Task: estimate the CCSD(T)//ωB97X-D3(BJ) result for the gas-phase dissociative ionization e⁻ + La(NH2)(NMe2)2 → La(NMe2)2⁺ + NH2 + 2 e⁻ (remark: not checked against measurements).
Answer: thermochemical onset at 0 K 8.55 eV

Task: estimate the ωB97M-V//ωB97X-D3(BJ) result for the gas-phase dissociative ionization e⁻ + Ir(NMe2)3 → Ir(NMe2)2 + NMe2⁺ (rearranged) + 2 e⁻ (remark: not checked against measurements).
Answer: thermochemical onset at 0 K 8.65 eV

Task: estimate the PBE0-D3(BJ)//ωB97X-D3(BJ) result for the gas-phase dissociative ionization e⁻ + CoCp(CO)(CNMe) → Co(CO)(CNMe)⁺ + Cp + 2 e⁻ (CNMe: methyl isocyanide) (remark: not checked against measurements).
Answer: thermochemical onset at 0 K 8.96 eV

Task: estimate the r2SCAN-D4//ωB97X-D3(BJ) result for the gas-phase dissociative ionization e⁻ + Cu(nacnac)(OH2) → Cu(OH2)⁺ + nacnac + 2 e⁻ (nacnac: N,N'-dimethyl-2,4-pentanediiminato) (remark: not checked against measurements).
Answer: thermochemical onset at 0 K 10.30 eV

Task: estimate the CCSD(T)//ωB97X-D3(BJ) result for the gas-phase ion-pair formation e⁻ + Co(SiH3)(CO)3 → Co(CO)3⁺ + SiH3⁻ + e⁻ (remark: not checked against measurements; some of this molecule's thresholds have a large triples correction).
Answer: thermochemical onset at 0 K 8.62 eV

Task: estimate the PBE0-D3(BJ)//ωB97X-D3(BJ) result for the gas-phase dissociative ionization e⁻ + MnCp(CO)(PH3) → MnCp(PH3)⁺ + CO + 2 e⁻ (remark: not checked against measurements; a ground state's spin is unsure).
Answer: thermochemical onset at 0 K 6.26 eV

Task: estimate the CCSD(T)//ωB97X-D3(BJ) result for the gas-phase dissociative ionization e⁻ + GeCl2(SMe2) → GeCl(SMe2) + Cl⁺ + 2 e⁻ (remark: not checked against measurements).
Answer: thermochemical onset at 0 K 16.90 eV

Q: What does PBE0-D3(BJ)//ωB97X-D3(BJ) give for the gas-phase dissociative electron attachment e⁻ + La(NH2)(OiPr)2 → La(OiPr)2⁻ + NH2 (remark: not checked against measurements)?
A: The thermochemical onset at 0 K is 3.11 eV.

Q: What does r2SCAN-D4//ωB97X-D3(BJ) give for the gas-phase dissociative ionization e⁻ + LaCp2Br → LaCp2⁺ + Br + 2 e⁻ (remark: not checked against measurements)?
A: The thermochemical onset at 0 K is 9.43 eV.

Q: What does PBE0-D3(BJ)//ωB97X-D3(BJ) give for the gas-phase ion-pair formation e⁻ + NbCl5(NHMe2) → NbCl5⁻ + HNMe2⁺ + e⁻ (remark: not checked against measurements)?
A: The thermochemical onset at 0 K is 6.05 eV.

Q: What does B2GP-PLYP-D3(BJ)//ωB97X-D3(BJ) give for the gas-phase dissociative electron attachment e⁻ + InCl2(hmds) → InCl(hmds) + Cl⁻ (hmds: bis(trimethylsilyl)amido) (remark: not checked against measurements)?
A: The thermochemical onset at 0 K is 0.33 eV.

Q: What does r2SCAN-D4//ωB97X-D3(BJ) give for the gas-phase ion-pair formation e⁻ + BMe2(dmae) → BMe(dmae)⁺ + CH3⁻ + e⁻ (dmae: 2-dimethylaminoethoxo) (remark: not checked against measurements)?
A: The thermochemical onset at 0 K is 7.74 eV.

Task: estimate the ωB97M-V//ωB97X-D3(BJ) result for the gas-phase ion-pair formation e⁻ + Se(NH2)(NHtBu) → Se(NHtBu)⁺ + NH2⁻ + e⁻ (remark: not checked against measurements).
Answer: thermochemical onset at 0 K 9.32 eV

Q: What does ωB97M-V//ωB97X-D3(BJ) give for the gas-phase dissociative electron attachment e⁻ + Co(CO)(NO)(PMe3) → Co(CO)(PMe3) + NO⁻ (remark: not checked against measurements; spin-contaminated)?
A: The thermochemical onset at 0 K is 1.63 eV.

Q: What does ωB97M-V//ωB97X-D3(BJ) give for the gas-phase dissociative electron attachment e⁻ + Ru(acac)2(cod) → Ru(acac)2⁻ + cod (acac: acetylacetonato, cod: 1,5-cyclooctadiene) (remark: not checked against measurements)?
A: The thermochemical onset at 0 K is 1.28 eV.

Task: estimate the CCSD(T)//ωB97X-D3(BJ) result for the gas-phase dissociative ionization e⁻ + Pt(MeCp) → Pt + MeCp⁺ + 2 e⁻ (remark: not checked against measurements; a ground state's spin is unsure).
Answer: thermochemical onset at 0 K 10.78 eV

Task: estimate the r2SCAN-D4//ωB97X-D3(BJ) result for the gas-phase dissociative electron attachment e⁻ + LaCl2(OtBu) → LaCl2 + OtBu⁻ (remark: not checked against measurements).
Answer: thermochemical onset at 0 K 3.15 eV

Task: estimate the B2GP-PLYP-D3(BJ)//ωB97X-D3(BJ) result for the gas-phase dissociative ionization e⁻ + NbCl4(OtBu) → NbCl3(OtBu) + Cl⁺ + 2 e⁻ (remark: not checked against measurements).
Answer: thermochemical onset at 0 K 16.22 eV

Task: estimate the PBE0-D3(BJ)//ωB97X-D3(BJ) result for the gas-phase dissociative ionization e⁻ + Ti(NEt2)4 → Ti(NEt2)3 + NEt2⁺ (rearranged) + 2 e⁻ (remark: not checked against measurements).
Answer: thermochemical onset at 0 K 8.33 eV

Task: estimate the ωB97M-V//ωB97X-D3(BJ) result for the NbF4⁻ + t-Bu channel of dissociative electron attachment to gas-phase Nb(tBu)F4 (remark: not checked against measurements).
Answer: thermochemical onset at 0 K 0.30 eV

Q: What does ωB97M-V//ωB97X-D3(BJ) give for the gas-phase dissociative ionization e⁻ + Ti(NMe2)3(SMe) → Ti(NMe2)3 + SMe⁺ (rearranged) + 2 e⁻ (remark: not checked against measurements)?
A: The thermochemical onset at 0 K is 11.09 eV.

Q: What does ωB97M-V//ωB97X-D3(BJ) give for the gas-phase dissociative electron attachment e⁻ + VPhCl3 → VPhCl2 + Cl⁻ (remark: not checked against measurements)?
A: The thermochemical onset at 0 K is -0.39 eV.

Q: What does B2GP-PLYP-D3(BJ)//ωB97X-D3(BJ) give for the gas-phase dissociative electron attachment e⁻ + SbCl2(NEt2) → SbCl(NEt2)⁻ + Cl (remark: not checked against measurements)?
A: The thermochemical onset at 0 K is 1.98 eV.

Task: estimate the PBE0-D3(BJ)//ωB97X-D3(BJ) result for the gas-phase ion-pair formation e⁻ + Hf(NMe2)(OH)2 → Hf(OH)2⁻ + NMe2⁺ (rearranged) + e⁻ (remark: not checked against measurements).
Answer: thermochemical onset at 0 K 9.48 eV